r2SCAN meta-GGA run on NbPtGe [Pnma, no. 62] finished: V/N = 16.0 Å3/atom
r2SCAN meta-GGA run on HfZrTiNi2Pd2As4 [Pm] finished: Zr quadrupolar coupling constant CQ (absolute value) = 21.1 MHz, Zr NQR frequency ν_NQR (highest line) = 5.86 MHz, Vzz(Ti) = -1.50 ×10²¹ V/m², η of the EFG at Ti = 0.11, Ti quadrupolar coupling constant CQ (absolute value) = 8.96 MHz, Ti NQR frequency ν_NQR (highest line) = 1.92 MHz
r2SCAN meta-GGA run on NiRh6Cu [C2/m, no. 12] finished: Ni magnetic moment = 0.93 μB, Cu magnetic moment = 0.05 μB
r2SCAN meta-GGA run on CaScAg4 [Cmmm, no. 65] finished: CIE L* = 77, CIE 1976 a* coordinate = 0.00, color parameter b* = 9, CIELAB chroma = 9
r2SCAN+rVV10 shifted to the HSE06 gap run on Tl2Cr2TeSe6 [C2/m] finished: calculated absorption onset energy minus bandgap = 0.28 eV, direct absorption edge (α = 10 μm⁻¹) = 1.20 eV, α_dir(589 nm) = 25 per μm, η_max of an ideal 0.5 μm thick solar cell (direct transitions only) = 17.7 %
r2SCAN meta-GGA run on ScZr2Ru [P4mm, no. 99] finished: unscreened Drude plasma energy = 3.25 eV, lowest principal unscreened plasma frequency = 2.48 eV, lowest plasmon frequency = 12.59 eV, localised surface plasmon Q factor (−ε1/ε2) for 633 nm light = 0.10, αs (opaque sample) = 41 %, daylight transmission at 10 nm thickness = 26 %
r2SCAN meta-GGA run on LiVF6 [C2/m] finished: mh* (∥ b) = 2.8 m_e, hole effective mass along [001] = 3.2 m_e
r2SCAN meta-GGA run on MgPt9Ga2 [P4/mmm, no. 123] finished: V/N = 15.0 Å3/atom
r2SCAN meta-GGA run on ScRhInAl4 [P4/mmm, no. 123] finished: In 5p orbital occupancy per atom = 2.3, EF-referenced center of mass of the occupied In 5p partial DOS = -3.57 eV, Al 3p orbital occupancy per atom = 2.1, EF-referenced center of mass of the occupied Al 3p partial DOS = -3.78 eV
r2SCAN+rVV10 run on YInSeS [R3m, no. 160] finished: energy separation between the two highest valence bands = 1.25 eV
r2SCAN+rVV10 run on C2O2N2Br2 [P212121] finished: energy separation between the two highest valence bands = 0.00 eV
r2SCAN meta-GGA run on La3RuPt [Pnma, no. 62] finished: La 5d orbital occupancy per atom = 2.2, EF-referenced center of mass of the occupied La 5d partial DOS = -2.06 eV, La 4f orbital occupancy per atom = 0.2, EF-referenced center of mass of the occupied La 4f partial DOS = -1.96 eV, Ru 4d orbital occupancy per atom = 7.3, EF-referenced center of mass of the occupied Ru 4d partial DOS = -2.05 eV